DFT results

cesium hafnium sulfide (Cs$_{2}$HfS$_{3}$) (Cmcm, orthorhombic) | DFT-r2SCAN | lattice thermal conductivity along the most conductive direction at room temperature (BTE, r2SCAN): 1.15 W m-1 K-1
NaGeTaO$_{5}$ (C2/c, monoclinic) | DFT-r2SCAN | calculated density: 5.76 g/cm3 | energy above the lowest-energy combination of other phases: -4 meV atom⁻¹ | atomization energy per atom: 5.86 eV/atom
scandium hafnium nitride (ScHf$_{3}$N$_{4}$) (Pm$\bar{3}$m, cubic) | r²SCAN, for the best-conducting or the mean polarisation | lowest plasmon energy (best-conducting or mean polarization): 2.99 eV
tin tungsten oxide (SnW$_{2}$O$_{8}$) (C2/c, monoclinic), element: O, hole: whole | r²SCAN, with a whole hole | O K-edge energy at the first inflection point (full core hole): 530.6 eV | position of the lowest-energy peak in the oxygen K-edge X-ray absorption spectrum calculated with a full 1s core hole: 531.6 eV | X-ray absorption cross section at the first maximum of the oxygen K edge in the full-core-hole approximation: 0.913 Mb | energy of the strongest O K-edge peak (full core hole): 531.6 eV
silver cadmium oxide (AgCdO$_{2}$) (P$\bar{1}$, triclinic), temperature: 300, grain: 20, mass of: Ag, mass: 197.0 | Boltzmann equation in r²SCAN, with Ag's mass set to 197 | coherence fraction κ$_{C}$/(κ$_{P}$ + κ$_{C}$) at room temperature from r2SCAN BTE calculations with one element's mass modified: 2.46 % | relative weight of four-phonon processes in the scattering of heat-conducting phonons at room temperature after changing the mass of one atomic species (r2SCAN Boltzmann transport): 11.6 % | mean free path Λ$_{50}$ at which the normalized cumulative κ$_{lat}$ reaches 0.5 (r²SCAN BTE, one element's mass modified, T = 300 K): 35.9 nm | a-axis lattice thermal conductivity κ$_{lat}$ at room temperature with mass substitution on one element (r2SCAN, phonon BTE): 4.78 W m-1 K-1 | r2SCAN lattice thermal conductivity κ$_{lat}$ in the b direction at room temperature from the Boltzmann transport equation with one element's mass altered: 6.98 W m-1 K-1 | c-axis lattice thermal conductivity at room temperature from the Boltzmann transport equation in r2SCAN with the atomic mass of one element altered: 5.61 W m-1 K-1
defect chalcopyrite zinc gallium telluride (I$\bar{4}$, tetragonal) | DD-r²SCANH with spin-orbit coupling | calculated band gap: 1.7 eV; vs measured: band gap 1.35 eV (defect chalcopyrite, 298 K)
Ta$_{5}$W$_{5}$Mo$_{2}$ intermetallic (P4/mmm, tetragonal) | DFT-r2SCAN | calculated density: 16.83 g/cm3 | energy above the lowest-energy combination of other phases: -2 meV atom⁻¹ | atomization energy per atom: 7.72 eV/atom | DOS at E$_{F}$: 0.46 per eV per atom
Li$_{3}$YMg$_{4}$ intermetallic (Im$\bar{3}$m, cubic), (211) face | DFT-r2SCAN | workfunction: 3.2 eV
InSb3S6 (R3m) | r²SCAN+rVV10 | magnetic moment: 0.0 μB/atom
Zr4CuGe (P4/mcc), spin-orbit: if heavy | linear response in r²SCAN | electron-phonon coupling constant λ: 0.93
silver mercury aluminum sulfide (AgHg$_{2}$AlS$_{4}$) (I$\bar{4}$2m, tetragonal) | DFT-HSE06 | ε$_{inf}$: 6.18 | lowest zone-center optical phonon frequency: 30 cm-1 | highest phonon frequency at Γ with the non-analytical term correction: 450 cm-1
sodium lanthanum telluride (NaLa$_{5}$Te$_{8}$) (I$\bar{4}$, tetragonal) | Boltzmann equation in the hybrid HSE06 | off-diagonal share of the phonon thermal conductivity at room temperature calculated with HSE06: 18.32 % | lattice thermal conductivity anisotropy ratio κ$_{max}$/κ$_{min}$ at room temperature (BTE, HSE06): 1.07 | HSE06 Boltzmann-transport lattice thermal conductivity κ$_{l}$ along the poorest-conducting direction at room temperature: 0.94 W m-1 K-1 | HSE06 average phonon linewidth-to-frequency ratio at room temperature: 2.6 % | average lattice thermal conductivity at room temperature from the Boltzmann transport equation (HSE06): 0.96 W m-1 K-1
calcium rhodium germanide (Ca$_{2}$Rh$_{3}$Ge) (R$\bar{3}$m, rhombohedral) | DFT-r2SCAN | calculated density: 7.27 g/cm3 | energy above the lowest-energy combination of other phases: -34 meV atom⁻¹ | atomization energy per atom: 4.74 eV/atom | DOS at E$_{F}$: 0.49 per eV per atom
MgTl$_{2}$SiTe$_{4}$ (I$\bar{4}$2m, tetragonal) | DFT-r2SCAN | shear elastic modulus: 12 GPa | E-modulus: 30 GPa
L12 Pt$_{3}$Sc | DFT-r2SCAN | hyperbolic window width ΔE: 0.00 eV | chroma √(a*² + b*²): 3.4 | lightness index L*: 82 | CIELAB a*: -3 | b* value: -2 | plasma energy (minimum over polarisation directions): 4.95 eV
yttrium rhodium germanide (YRhGe$_{2}$) (Cmcm, orthorhombic) | r²SCAN, from the optical spectrum | Drude plasma frequency: 5.16 eV
Y8TiN6 (R-3), gap: HSE06, wavelength: 365, period: 100, width: 30, height: 150 | PBEsol, with independent particles | 365 nm refractive index (RI) of the film: 2.32 | extinction coefficient k of the film at 365 nm: 1.04
FeCo3Al2 (P4/mmm), (001) surface | DFT-r2SCAN | specific surface energy: 2.6 J/m2
ordered Ba$_{0.5}$Ca$_{0.5}$Te$_{2}$ (P4/nbm, tetragonal) | DFT-HSE06 | magnetic moment: 0.0 μB/atom
MgTi4N5 (Immm) | DFT-r2SCAN | E$_{p}$,mid/E$_{p}$,max of the three principal plasma energies: 0.82 | solar-weighted absorptance of a planar surface: 43 % | light transmittance τ$_{v}$ of a layer of thickness 10 nm under daylight illumination: 73 % | LSPR quality factor −ε′/ε″ (λ = 633 nm): 0.86 | reflectivity at 633 nm: 49 % | absolute reflectance anisotropy between polarizations at 633 nm: 24 points
CuMnO3F (C2/m) | r²SCAN, with a whole hole | X-ray absorption cross section at the first maximum of the oxygen K edge in the full-core-hole approximation: 0.971 Mb
molybdenum(III) fluoride (01$\bar{1}$2) surface (R$\bar{3}$c, rhombohedral) | DFT-r2SCAN | ionisation energy: 5.9 eV
BiNiO(AsO4) (P-1) | DFT-HSE06 | HSE06 maximum zone-center phonon frequency without the non-analytical term correction: 869 cm-1 | band strength A of the most intense infrared absorption with the HSE06 hybrid functional: 896 km/mol per formula unit | ΣI_IR/V (all modes, HSE06): 52.40 km/mol per Å³ | strongest IR line intensity normalized to the sum of all IR intensities, calculated with HSE06: 16 % | wavenumber of the most intense infrared band calculated with HSE06: 807 cm-1
ordered Mg$_{0.75}$Hg$_{0.25}$S (Pmn2$_{1}$, orthorhombic) | DFT-r2SCAN | heat of formation: -1.3 eV/atom